{"formula": "hexagonal wurtzite Zn0.67Mg0.33O with 2.08% anion-site Se doping", "case": "stress-free, one quasi-random Zn32Mg16O47Se cell", "xc": "r²SCAN+rVV10", "mean wurtzite u value": 0.3834}